Simulation summary

r²SCAN run on TlGeI3 in Cmcm, neutral Ge-on-I antisite (site 2 of 2), 30-atom cell, from the pure elements (remark: doubtful) finished: E_form = 3.06 eV
PBE run on D1a MoNi4 (001), 7.0 Å thick film finished: electron work function = 4.72 eV
PBEsol run on TaNb3C4 in #221 (remark: doubtful: the k-mesh, or the interpolation on it, may be too coarse) finished: DOS near E_F (about ±0.4 eV) = 0.349 states/eV per atom
PBEsol run on ZrTiNbN3 in #44, neutral missing niobium atom, 30-atom supercell finished: DOS near E_F (about ±0.4 eV) = 0.365 states/eV per atom